Calculated properties

* 4H-silicon carbide, Sc-C pair (Sc(Si)–C(Si)), 4H polytype, charge 0, spin 1/2, on the hexagonal site of Si and the quasi-cubic site of Si, about Cs symmetry: HSE06 hybrid DFT total spin population on the C atoms 0.94 electrons, total spin population on the Sc atoms 0.01 electrons, total spin population on the Si atoms 0.05 electrons
* amorphous SiO2 with 4.1 F per nm², O atom (bonded to C and Hf, and to Si of the surface) of intact adsorbed Hf(MeCp)2Me(OMe), coverage 0.69 per nm²: PBEsol ΔSCF on r²SCAN+rVV10 geometries (remark: its lab check passed, but had no case like this; one small patch, and a learned potential made the glass; the surface is metastable, as it has a lower form; partly dissociated, with a bond stretched by over 18%) E_B(O 1s) (adsorbate-free surface E_vac = 0, calibrated to one experimental line) 538.66 eV, oxygen 1s core-electron binding energy shift (ΔCEBE) from the same level in the substrate -0.11 eV
* elementary step CH2CH(CH2)O* + O* → CH2CH(CH)O* + OH* on Rh(100): harmonic transition-state theory on r²SCAN+rVV10//rev-vdW-DF2 (remark: the same calculation in rev-vdW-DF2 missed its lab check on barriers) lg(k_f/s⁻¹) at 200 °C, site-normalised, unit coverages 1.1, lg(k_f/s⁻¹) at 300 °C, site-normalised, unit coverages 3.1, lg(k_f/s⁻¹) at 400 °C, site-normalised, unit coverages 4.5, log10 k_b (s⁻¹ per site, unit coverages) at 300 °C 4.0
* a Si vacancy with added 3 H near the interface of Si4O5N2 on Si(001), 3.4 Å into the Si from interface 1: r2SCAN meta-GGA (remark: one site in one model; shallow levels aren't counted) stable charge state q for E_F = E_V (Si) 0.00 e, stable defect charge at the n-type limit of the Si gap (E_F = E_CBM) -1 e
* a 6-atom Mn cluster on bare TaC(100), unreacted with the surface: DFT (PBEsol) (remark: the same calculation in r2SCAN+rVV10 missed its lab check) energy change on going from the flat-lying to the heaped or upright form 0.25 eV
* amorphous SiOₓ with x = 1.75 (modelled as Si40O70), reaction Si-Si + NH3 → Si-NH2 + H-Si of one molecule with one Si-Si bond, at one 2.31 Å bond picked as typical, with the attacked Si bonded to 3 O and 1 Si, and the leaving Si to 3 O and 1 Si at angles of 104°, 112° and 113° to the bond, in the product: r²SCAN+rVV10 (remark: the glass is a bond-switching model) Bader charge on the attacked Si atom 3.23 e, Bader charge q(Si) of the leaving atom 3.13 e, Bader charge of the molecule-derived N -1.65 e, AIM charge on the hydrogen atom being transferred -0.66 e
* cubic titanium mononitride (TiN) (space group Fm-3m), free-standing 1.58 nm diameter [110] nanowire, 62 atoms per repeat, as Ti31N31, 300 K, current along the wire: PBEsol on rescaled r²SCAN geometries (remark: not checked against measurements) conductance in the ballistic limit 9.72 G₀, ballistic conductance per unit cross-sectional area 0.388 ×10¹⁵ S/m², (G_bal/A)/(G_bal/A)_bulk 0.306, (σ/τ)/(σ/τ)_bulk at equal constant τ 0.136, percentage of ballistic conductance carried by majority-spin electrons 49 %
* bixbyite In2O3 (space group Ia-3), N on O's site next to Zr on In's site, charge 0, C1 symmetry, local vibrational mode: the only one: r2SCAN meta-GGA (remark: its lab check passed, but had no case like this) harmonic vibrational frequency 708 cm⁻¹, harmonic frequency ω with nitrogen-15 substituted for the defect's nitrogen-14 atom 691 cm⁻¹